Simulation summary

Task: estimate the DFT-r2SCAN result for the Co$_4$Zn(121) surface (I4/m) (remark: on (121), next to Co).
Answer: barrier to splitting adsorbed H2O in r2SCAN 0.80 eV, barrier to splitting gaseous H2O in r2SCAN 0.37 eV, energy of H2O's fragments side by side in r2SCAN -1.18 eV and transition-state energy for splitting H2O in r2SCAN 0.366 eV

Q: What does DFT-r2SCAN give for the Pd$_6$B(001) surface (C2/c) (remark: on (001), next to Pd)?
A: The barrier to splitting adsorbed H2O in r2SCAN is 1.23 eV, the barrier to splitting gaseous H2O in r2SCAN is 0.83 eV, the energy of H2O's fragments side by side in r2SCAN is 0.23 eV and the transition-state energy for splitting H2O in r2SCAN is 0.832 eV.

Q: What does DFT-r2SCAN give for the La$_3$Pt$_4$In$_7$(100) surface (C2/m) (remark: on (100), O next to La, H to La and Pt)?
A: The barrier to splitting adsorbed H2O in r2SCAN is 0.14 eV, the transition-state energy for splitting H2O in r2SCAN is -0.686 eV and the energy of H2O's fragments side by side in r2SCAN is -1.83 eV.

Task: estimate the DFT-r2SCAN result for the SrIn(010) surface (Fdd2) (remark: on (010), O next to Sr, H to In and Sr).
Answer: barrier to splitting adsorbed H2O in r2SCAN 0.20 eV, energy of H2O's fragments side by side in r2SCAN -2.01 eV and transition-state energy for splitting H2O in r2SCAN -0.653 eV